YPd6Sb4 (space group P-6m2, No. 187), substitutional P impurity at the Sb site (6-fold site), 1 in 12 by DFT-LDA → density of states within about 0.4 eV of the Fermi level 0.460 states/eV per atom
Pd2NiF8 (space group C2/m, No. 12) by DFT (PBEsol) (remark: not the ground state) → density of states within about 0.4 eV of the Fermi level 0.528 states/eV per atom, spin polarisation near the Fermi level -29.73 %, shear modulus (Hill average) 27.25 GPa, Young's modulus (Hill average) 72.13 GPa, largest spin moment on one atom 1.604 μB, Poisson's ratio (Hill average) 0.323
L21 ZrAu2In, substitutional Pt impurity at the Au site, 1 in 16 by hybrid DFT (HSE06) → density of states within about 0.4 eV of the Fermi level 0.243 states/eV per atom
Mg2Ni3In3 (space group P63/mcm), Cd substituting for In, 1 in 12 by DFT (r2SCAN) → density of states within about 0.4 eV of the Fermi level 0.396 states/eV per atom
Ba4Ag2O (space group P21/m, No. 11) by DFT (r2SCAN) → density of states within about 0.4 eV of the Fermi level 0.718 states/eV per atom
Nb8Pd (space group I4/mmm, No. 139), neutral antisite Pd on the Nb sublattice (8-fold site), 27-atom cell by r2SCAN-L → density of states within about 0.4 eV of the Fermi level 0.997 states/eV per atom
Cu2GeSSe2 (space group Cm, No. 8), substitutional Sb impurity at the Ge site, 1 in 5 by DFT (r2SCAN) → density of states within about 0.4 eV of the Fermi level 0.293 states/eV per atom
SrCaBi6 (space group P4/mmm, No. 123), neutral antisite Bi on the Ca sublattice, 32-atom cell by DFT (PBEsol) (remark: doubtful) → density of states within about 0.4 eV of the Fermi level 0.576 states/eV per atom
L12 Pt3Ag (space group Pm-3m), Ir substituting for Pt, 1 in 24 by DFT (r2SCAN) → density of states within about 0.4 eV of the Fermi level 0.801 states/eV per atom
V2Ir9Cu (space group P4/mmm, No. 123) by r2SCAN-L → density of states within about 0.4 eV of the Fermi level 0.798 states/eV per atom
Ta5WTiC7 (space group R3m, No. 160) by DFT (r2SCAN) → density of states within about 0.4 eV of the Fermi level 0.317 states/eV per atom
BaCaZn2Ga2 (space group P-3m1) by DFT (PBEsol) → density of states within about 0.4 eV of the Fermi level 0.522 states/eV per atom
Na2TcI6 (space group R-3) by r2SCAN+SOC → density of states within about 0.4 eV of the Fermi level 0.812 states/eV per atom
BaZnGa (space group P63/mmc, No. 194), substitutional Sr impurity at the Ba site, 1 in 8 by DFT-LDA → density of states within about 0.4 eV of the Fermi level 0.845 states/eV per atom
HfPd2In (space group P4/mmm, No. 123), substitutional Al impurity at the In site, under +1.6% of biaxial strain in the (001) plane (on the ordered crystal's own axes), 1 in 8 by HISS → density of states within about 0.4 eV of the Fermi level 0.359 states/eV per atom
TaPd6Al (space group P4/mmm, No. 123), substitutional Ag impurity at the Pd site (next to 4 Al and 8 Pd), 1 in 24 by rMS-RPBEl → density of states within about 0.4 eV of the Fermi level 0.333 states/eV per atom